Ba2AgSb in #225, (110)-oriented surface, 14.8 Å film | revPBE+D3(BJ) (remark: doubtful: it includes the strain energy of another functional's geometry) | surface formation energy 0.68 J/m^2
B2PSb in #156, (11-20)-oriented surface, 6.9 Å film | r2SCAN meta-GGA (remark: doubtful: it includes the strain energy of another functional's geometry) | surface formation energy 0.89 J/m^2
D0a TaNi3, (001)-oriented surface, 9.0 Å film | SevenNet-l3i5 (machine-learned potential) | surface formation energy 2.24 J/m^2
Zn2STe in R3m, (11-20) surface, 4.0 Å film | DFT (PBEsol) | surface formation energy 0.24 J/m^2
wurtzite MgO in P63mc, (11-20) surface, 13.2 Å film | DFT-LDA (remark: doubtful: it includes the strain energy of another functional's geometry) | surface formation energy 1.73 J/m^2 [experiment: MgO (Fm-3m): mean surface energy = 1 J/m² (298 K, in vacuum or inert gas)]
L12 ZrIr3 in #221, (111)-oriented surface, 11.5 Å film | PET-OMat-S (machine-learned potential) | surface formation energy 2.13 J/m^2
cuprite (Cu2O), (111)-oriented surface, 5.0 Å film | DFT (PBEsol) (remark: doubtful: it includes the strain energy of another functional's geometry) | surface formation energy 0.95 J/m^2
AgAl3 in #12, (010)-oriented surface, 7.4 Å film | PBE+D3(BJ) | surface formation energy 1.29 J/m^2